ωB97M-V/SMD//B3LYP-D4 predicts that aqueous Si-N acid hydrolysis of SiF₃-N(SiH₃)₂ (SiN cluster model) with H₃O⁺ (explicit solvation by 6 further H2O, 1 mol dm⁻³ etchant, by an associative mechanism) (remark: this method missed its lab check; the change with temperature is unreliable; probably too high, as the hydronium must stay beside the bond; ωB97M-V's Si-N barriers are far below those from measured etch rates) has a free energy of activation ΔG_act (80 °C, max. rise from reactants or any prior minimum) of 48.5 kJ mol⁻¹, a log₁₀(k_TST/s⁻¹) per bond (80 °C, [etchant] = 1 M) of 5.7, a free energy of activation ΔG_act (160 °C, max. rise from reactants or any prior minimum) of 65.4 kJ mol⁻¹ and a log₁₀(k_TST/s⁻¹) per bond (160 °C, [etchant] = 1 M) of 5.1. PBEsol on HSE06 geometries predicts that the C_O–Ga_Zr complex in baddeleyite (ZrO₂) (charge 0, spin 1/2, on the O site with 3 Zr at a mean 2.09 Å, about C1 symmetry, nucleus: Zr with 7 O at 2.05 to 2.30 Å and 1 C at 2.76 Å, 2.76 Å from the atom with the most spin) (remark: this charge is never the stable one) has a quadrupolar coupling constant of ⁹¹Zr of -27.9 MHz and a site spin magnetisation (Voronoi-cell integration) of 0.054 electrons. HSE06-D3(BJ)//r²SCAN+rVV10 with a ωB97M-V cluster correction predicts that the reaction O-SiF3* + H2O → O-SiF2(OH)* + HF (co-reactant's ligand exchange; following O-H* + SiF4 → O-SiF3* + HF; the grafted Si is bonded to one O of the surface) on α-cristobalite SiO2(101) with 4.9 single silanols per nm² (1.63 nm² cell) (remark: r2SCAN+rVV10 missed its lab check on barriers; a higher saddle may lie on the way) has a forward barrier from the adsorbed state of 0.95 eV, a saddle-point energy relative to the reactant asymptote of 0.22 eV, a backward activation energy from the adsorbed product complex of 0.72 eV and an overall barrier Eb (biggest climb from any state to a downstream state, up to and including desorption) of 0.95 eV. r²SCAN gives Cr_Ti in tetragonal SrTiO₃ [I4/mcm] (M_tot = 2 μ_B at q = 0, M_tot = 3 μ_B at q = -1) (remark: the carrier changes its orbital on the way; depends on the cell's size; may include a distortion of the host itself; such barriers missed their lab check, and real ones can be far lower) an Eb,n (classical, CC diagram, q = 0 before capture) of 0.05 eV, an activation barrier for capture of an electron at charge 0, Marcus model of 0.06 eV and a nonradiative hole capture barrier in the Marcus approximation, charge state -1 before capture of 0.00 eV. r²SCAN gives an In atom (bonded to 6 O; 2.68 Å from the defect) (the higher in shift of 2 such) at interstitial H (charge +1; as a hydroxyl; nearest metals In at 2.6 Å, In at 2.7 Å, In at 2.7 Å, In at 3.0 Å and In at 3.1 Å) in amorphous InGaZnO_x (In/Ga/Zn molar ratio 4/1/1) (remark: not checked against measurements; a learned potential made the glass; without the cell's charged background, about 0.2 eV higher per unit of positive charge; with the core hole its sign may differ) an initial-state In 1s core-level binding energy shift relative to the In average in the defect-free film of 0.16 eV and an initial-state In 1s core-level binding energy shift relative to the same atom in the defect-free structure of 0.30 eV. LAK on r²SCAN geometries gives an O atom (bonded to 1 In and 3 Zn; 2.92 Å from the defect) at an O vacancy holding two H (charge 0; as two H on metals; the missing O was bonded to 2 In and 2 Zn; nearest metals Zn at 1.9 Å, In at 2.2 Å, In at 2.5 Å, Zn at 2.7 Å and Zn at 3.6 Å) in a-InZnO (In:Zn = 1:5) (remark: such values missed their lab check; a learned potential made the glass) a ¹⁷O C_Q of 1.92 MHz. r²SCAN+rVV10 on rescaled r²SCAN geometries gives Clᵢ in HfB₂ [P6/mmm] (preferred site, Cl chemical potential from Cl₂(g)) (remark: not checked against measurements) a dissolution energy neglecting zero-point vibrations of 12.20 eV and a solution energy including r2SCAN zero-point energy of 12.29 eV. PBEsol ΔSCF on HSE06 geometries gives an In atom (bonded to 4 O at 2.02 to 2.14 Å and 1 F at 2.10 Å; bonded to the added F; 2.7 Å into the amorphous InGaZn4O7 from the interface) at an O vacancy with added F (charge +1; 1.0 Å into the amorphous InGaZn4O7 from the interface) in a stack of amorphous InGaZn₄O₇ with an amorphous Al₂O₃ overlayer (remark: atoms' shifts narrowly missed their lab check; one small model of the interface; includes a wider rearrangement of the stack) an In 3d core-level shift with respect to the mean binding energy in the interior of a-InGaZn₄O₇ without the defect of 0.50 eV, an In 3d initial-state shift with respect to the average binding energy in the interior of the amorphous InGaZn₄O₇ without the defect of 0.43 eV and a final-state shift ΔEFS(In 3d) vs. the mean line inside a-InGaZn₄O₇ without the defect of 0.07 eV. rev-vdW-DF2 predicts that Ta(CH₃)₃Cl on C₂H₅-covered, Al-terminated Al₃Ta(110) (C₂H₅ coverage 2.9 nm⁻²) (slab area 1.4 × 10⁻¹⁴ cm² per cell) has a shortest Ta(adsorbate)–Ta(surface) bond length of 2.66 angstrom, a shortest Ta–Al bond length between adsorbate and surface of 2.79 angstrom, a shortest C–Al bond length between adsorbate and surface of 2.19 angstrom, a shortest Cl–Al bond length between adsorbate and surface of 2.51 angstrom, a longest Ta-C bond length in the adsorbate of 2.40 angstrom and an intra-adsorbate Ta–Cl bond length of 2.48 angstrom. r²SCAN + T-matrix and Boltzmann transport predicts that Cr_Mg in B1 MgO (charge state 0, 4 unpaired spins, defect concentration 1e20 cm⁻³) (remark: this method missed its lab check; leaves out scattering by the defect's spin or reorientation; may not be converged in the phonon mesh) has a lattice thermal conductivity suppression (1 − κL/κL,0) at 300 K of 24 % and an additional thermal resistivity at 300 K of 5.8 m K/kW. PBEsol ΔSCF on r²SCAN+rVV10 geometries predicts that a C atom (bonded to H and 2 C, and to 2 Mo of the surface; one of 3 alike) of intact adsorbed MgCp2 on pristine Mo(110) (adsorbed at a surface density of 0.89 × 10¹⁴ per cm²) (remark: not checked against measurements; partly dissociated, with a bond stretched by over 18%) has a core-level C 1s binding-energy shift (relative to C bonded to H, 2 C and Mg in gaseous MgCp2, after adding the adsorbate-free surface's work function) of -1.06 eV. TASK gives N substituting for O near the a-HfO₂/a-SiO₂ interface (site in the amorphous HfO₂ film, 1.3 Å off interface 1, CN = 3 (Hf)) (remark: one site in one model; includes a wider rearrangement of the stack; not converged with the cell's size; an unsure charge correction; the same calculation in HSE06 missed its lab check) a defect level (+5/+2) above EV of a-HfO₂ of 1.00 eV. r²SCAN+rVV10 gives the etch step (*N)2SnF2 + HF(g) → (*N)SnF3···*NH (HF adding across the Sn-N back bond; once the site has reacted with 1 HF; Sn in place of the reacting Si atom; the site also has a dative bond to *NH2) on β-Si₃N₄(0001) slab capped with 6.0 NH₂/nm² and 6.0 NH/nm² (simulation box with 1.50 nm² in-plane area) (remark: this method missed its lab check on barriers) a forward barrier from the adsorbed state of 0.42 eV, a saddle-point energy relative to the separated-reactant asymptote of -0.45 eV and an Ea (reverse) of 0.52 eV. r²SCAN+rVV10 gives a Cl atom (bonded to Zr; one of 4 alike) of intact adsorbed ZrCl4 on AlN(101̄0) with one NH₂ on each surface Al atom and one H on each surface N atom (adsorbed at a surface density of 1.08 × 10¹⁴ per cm²) a chlorine–zirconium bond length of 2.38 angstrom and a Δz above the uppermost heavy atom of the adsorbate-free surface of 3.2 angstrom. LAK with a full core hole on r²SCAN geometries gives an O atom (neighbours Zn at 1.87 Å (which has 3 O), Zn at 1.98 Å (4 O), Zn at 2.04 Å (4 O), Zn at 2.07 Å (5 O); 2.93 Å from the defect) at an O vacancy (charge +2; the missing O was bonded to 2 Ga and 1 Zn; nearest metals Ga at 1.4 Å, Zn at 2.2 Å, Ga at 2.5 Å, Zn at 2.7 Å and Zn at 2.8 Å) in amorphous InGaZnO_x (In/Ga/Zn molar ratio 2/1/3) (remark: such values missed their lab check; a learned potential made the glass; includes a lasting rearrangement of the glass) an O K-edge absorption onset shift relative to the same atom without the defect of 0.25 eV and a shift in the center of gravity of the O K-edge absorption relative to the same atom without the defect of -0.36 eV. HSE06 ΔSCF gives an O atom (bonded to 2 Si at 1.59 to 1.67 Å with an angle of 138°; 1.6 Å from the defect's centre; 0.1 Å into the Si from the Si/SiO2 interface at the channel's lower face) at a Si dangling bond (backed by two Si and one O) (charge +1; 1.0 Å into the Si from the Si/SiO2 interface at the channel's lower face) in a stack of (001) silicon with Hf₀.₅Zr₀.₅O₂ over an interlayer of SiO₂ (remark: atoms' shifts narrowly missed their lab check; one small model of the interface; includes this model's interface dipole) an O 1s core-electron binding energy (CEBE) minus its mean inside the amorphous SiO₂ on the channel's top face without the defect of -0.49 eV. PBEsol on HSE06 geometries gives N on O's site next to N on O's site in theta-Al2O3 [C2/m] (charge +1, spin 1/2, on the O site with 3 Al at a mean 1.79 Å and the O site with 3 Al at a mean 1.79 Å, about C2h symmetry, nucleus: O with 4 Al at 1.76 to 2.00 Å, 2.61 Å from the atom with the most spin, mean of 4 alike) (remark: this charge is never the stable one) a ¹⁷O Fermi contact term of 1.52 MHz, a ¹⁷O anisotropic HFCC A_aniso (A∥ = A_iso + 2A_aniso) of -0.65 MHz, a ¹⁷O CQ of 1.19 MHz and a site spin magnetisation (Voronoi-cell integration) of 0.003 electrons. r²SCAN ΔSCF on HSE06 geometries predicts that an O atom (bonded to 1 P at 1.63 Å and 1 Si at 1.65 Å with an angle of 153°; bonded to the added P; at the Si/SiO2 interface at the channel's lower face) at a Si dangling bond (backed by two Si and one O) with P in place of the Si (charge 0; 0.4 Å into the Si from the Si/SiO2 interface at the channel's lower face) in a stack of (001) silicon with HfO₂ over an interlayer of SiO₂ (remark: atoms' shifts narrowly missed their lab check; one small model of the interface) has an O 1s core-level shift relative to the same atom in the defect-free structure of 0.18 eV. r²SCAN ΔSCF on r²SCAN+rVV10 geometries gives a C atom (bonded to H and 2 C; one of 3 alike) of intact adsorbed pyridine on hydroxylated (1̄11) facet of m-HfO₂ bearing 2.3 terminal and 2.3 bridging OH groups plus 2.3 adsorbed H₂O per nm² (adsorbed at a surface density of 0.76 × 10¹⁴ per cm²) (remark: its lab check passed, but had no case like this) a C 1s core ionization energy (relative to the vacuum level of the surface with no adsorbate, calibrated using one experimental peak) of 290.65 eV. r²SCAN gives cleavage on the (0001) plane of Cd [P63/mmc] (cut between atomic planes 2.90 Å apart) a tensile stress across the cleavage plane when rigidly opened by 1.05 Å of 2.85 GPa, a tensile stress across the cleavage plane when rigidly opened by 1.4 Å of 2.26 GPa, a tensile stress across the cleavage plane when rigidly opened by 1.9 Å of 1.44 GPa, a tensile stress across the cleavage plane when rigidly opened by 2.6 Å of 0.67 GPa and a tensile stress across the cleavage plane when rigidly opened by 3.6 Å of 0.20 GPa. r²SCAN+rVV10 predicts that a wurtzite Al₀.₆₇Sc₀.₃₃N(0001) film sandwiched between two Pt(111) electrodes under short-circuit boundary conditions (8 cation planes thick, ordered alloy with zigzag chains of the rarer cation, fcc Pt strained to fit the film, single domain, with 1/3 O added for each outermost cation at its top interface, polarized away from the top interface, at the interface that the polarization points toward) (remark: not checked against measurements; an interface reacted) has a surface density of contacts between the film's Al and the electrode's Pt of 7.2 per nm², a min. contact length (film Al to electrode Pt) of 2.52 angstrom, a mean separation of film Al and electrode Pt atoms in contact across the interface of 2.53 angstrom, a surface density of contacts between the film's Sc and the electrode's Pt of 14.5 per nm², a min. contact length (film Sc to electrode Pt) of 2.68 angstrom and a mean separation of film Sc and electrode Pt atoms in contact across the interface of 3.12 angstrom. ωB97X-D3(BJ) predicts that the gas-phase ligand-exchange TS for TaBr₅ + SiH₂I₂ → TaBr₄I + SiH₂BrI (along the singlet reaction coordinate) has an imaginary frequency magnitude of 98 1/cm and a net Hirshfeld charge on the first reactant moiety of -0.01 e. PBEsol predicts that diffusion of the pair of substitutional Cl and a vacancy on Si sites along the coincidence interface of Si-terminated NiSi2(111) with Ti-terminated TiN(111) (matched at 7:12 surface cells, rotated by 10.9°, TiN strained by -2.8% and -2.8%) (remark: the same calculation in r2SCAN missed its lab check; an idealized interface) has a migration barrier along [1̄01] of 2.30 eV, a migration barrier along [12̄1] of 2.30 eV, a minimum migration barrier over directions, relative to the bulk value of 0.70 eV and a migration barrier in the easiest direction minus the bulk's, plus the segregation energy of -0.19 eV. r²SCAN predicts that a Zn atom (neighbours O at 1.92, 1.97 and 2.27 Å; H at 1.59 Å; nearest metal Zn at 2.56 Å; 1.59 Å from the defect) at interstitial H (charge -1; as H on metal; nearest metals Zn at 1.6 Å, Zn at 1.7 Å, In at 3.0 Å, Zn at 3.0 Å and In at 3.1 Å) in a-InZnO (In:Zn = 1:3) (remark: not checked against measurements; a learned potential made the glass; the structure isn't a minimum in HSE06; usually not the lowest form at this charge; without the cell's charged background, about 0.2 eV higher per unit of positive charge; with the core hole its sign may differ) has an initial-state Zn 1s core-level binding energy shift relative to the Zn average in the defect-free film of 0.66 eV and an initial-state Zn 1s core-level binding energy shift relative to the same atom in the defect-free structure of 0.12 eV. rev-vdW-DF2//r²SCAN+rVV10 predicts that the etch reaction LaCl3(s) + H(Me2amd)(g) → LaCl2(Me2amd)(g) + HCl(g) (Me2amd = N,N'-dimethylacetamidinate) of bulk LaCl3 [P63/m] (remark: only r2SCAN+rVV10 has a lab check's verdict) has an overall reaction energy per atom removed of 3.31 eV. PBE0-D3(BJ)//ωB97X-D3(BJ) gives the gas-phase protolysis NbH3Cp2 + CH3OH → NbH3(CH3O)Cp + CpH (remark: the same calculation in ωB97M-V missed its lab check on transition metals' reaction enthalpies) a ΔrH(298 K) of 103.3 kJ mol⁻¹. RPBE//rev-vdW-DF2 predicts that the reaction Ir(MeCp)(cod)* → Ir(cyclo[CCH2CH2CHCHCH2CH2CH])(MeCp)* + H* on Ir(211) precovered with 7.7 NH per nm² (1.82 nm² cell, cod: 1,5-cyclooctadiene) (remark: DFT didn't follow the whole path; the reactant is unbound in this method, so this means little) has an Ea from the adsorbed reactant of 3.78 eV. ωB97M-V/SMD//B3LYP-D4 predicts that the aqueous oxidation of the Si-Si bond of SiHF-Si on an edge of a ten-atom cage cut from silicon and capped with H, as on a (100) face (a cluster model of silicon) by H2O2 with HF (3 further explicit waters, etchant at 1 mol/L, its parts already together, multistep oxidation) (remark: this method missed its lab check) has a free energy of activation ΔG_act (25 °C, max. rise from reactants or any prior minimum) of 69.7 kJ mol⁻¹ and a log10(k_Eyring/s⁻¹) per bond at 25 °C with 1 mol/L pre-associated etchant of 0.6. RPBE on r²SCAN+rVV10 geometries predicts that a shorted capacitor of wurtzite Al0.67Sc0.33N (0001) between Ru(0001) electrodes (8 cation planes thick, ordered alloy with zigzag chains of the rarer cation, hcp Ru strained to fit the film, abrupt single-domain model, with 2/3 N added for each outermost cation at its top interface, polarized away from the top interface) (remark: not checked against measurements) has a change in conduction band offset at the top electrode relative to the stoichiometric interface of 0.89 eV. one-shot HSE06 on r²SCAN+rVV10 orbitals and geometries gives a free-standing (101) slab of tetragonal (P42/nmc) HfO₂ with 6 cation layers (indexed on a 3.6 × 3.6 × 5.2 Å cell, with 2 H2O taken up on each face, doped with 1 La for Hf and 1 interstitial H per 45 Å² cell, dopants in the outermost cation layer at the face with the lower vacuum level before doping) (remark: not checked against measurements; includes the doped film's leaving its phase) an energy of solution of hexagonal La₂O₃ with uptake of H₂O and formation of monoclinic HfO₂ of -1.851 eV per La. LAK on r²SCAN geometries gives an O atom (bonded to 1 In and 2 Ga; to 2 In and 2 Ga without the defect; 1.75 Å from the defect) at interstitial H (charge -1; as a hydroxyl; nearest metals Ga at 2.3 Å, Ga at 2.5 Å, Ga at 2.5 Å, Ga at 2.6 Å and In at 3.0 Å) in a-InGaO (In:Ga = 1:2) (remark: such values missed their lab check; a learned potential made the glass; metals trap two of the electrons, and in HSE06 such forms are almost never as stable as charge +1; includes a lasting rearrangement of the glass) a ¹⁷O C_Q of 3.70 MHz. RPBE predicts that diffusion of Be along the fcc Rh Σ5 (310)[001] symmetric tilt GB (remark: the same calculation in r2SCAN missed its lab check) has a ΔE for moving the solute from its most stable bulk Rh site to the segregation site (negative = downhill) of -0.88 eV.